DFT results

[r²SCAN on HSE06 geometries] magnesium oxide [Fm-3m, #225], defect pair of a sodium substitutional on magnesium and a sodium substitutional on magnesium (Na_Mg–Na_Mg), charge -1, spin 1/2, about C2v symmetry, nucleus: Mg with 6 O at 2.09 to 2.11 Å, 3.43 Å from the atom with the most spin, mean of 2 alike (remark: HSE06, which gave the structure, may spread the hole too far; the isotropic part lacks core polarization): ²⁵Mg isotropic hyperfine coupling constant = 0.71 MHz, anisotropic ²⁵Mg hyperfine coupling constant b (A∥ = a + 2b) = -0.08 MHz